Calculated properties

[DFT-PBE] AuCuGe2 (P-3m1): cell volume per atom = 17.9 Å³ per atom